{"compound": "Mg2(AsO4)F", "space_group": "Cc", "method": "r²SCAN", "RI for light linearly polarised in the direction θ = 89° (from z), φ = 180° (from x)": 1.618, "n (E ∥ b)": 1.620, "RI for light linearly polarised in the direction θ = 1° (from z), φ = 0° (from x)": 1.646}
{"compound": "SrFeP2O7", "space_group": "P21/c", "method": "r²SCAN+U", "calculated Eg [eV]": 3.47}
{"compound": "CsNiCl3", "space_group": "P63/mmc", "method": "r²SCAN+U+rVV10", "phonon contribution to the Helmholtz free energy (T = 50 K) [meV/atom]": 27, "phonon contribution to the Helmholtz free energy (T = 100 K) [meV/atom]": 21, "phonon contribution to the Helmholtz free energy (T = 200 K) [meV/atom]": -2, "phonon contribution to the Helmholtz free energy (T = 298 K) [meV/atom]": -36, "phonon contribution to the Helmholtz free energy (T = 600 K) [meV/atom]": -183, "phonon contribution to the Helmholtz free energy (T = 1000 K) [meV/atom]": -439}
{"compound": "monoclinic 6H-perovskite Ir2CaBa3O9", "method": "r²SCAN", "square root of the a-axis mean-square displacement of Ba at 298 K [Å]": 0.096, "RMS atomic displacement (Ba, b axis, 298 K) [Å]": 0.096, "rms thermal displacement of Ba atoms parallel to c at 298 K [Å]": 0.109, "square root of the a-axis mean-square displacement of Ca at 298 K [Å]": 0.072, "RMS atomic displacement (Ca, b axis, 298 K) [Å]": 0.073, "rms thermal displacement of Ca atoms parallel to c at 298 K [Å]": 0.072}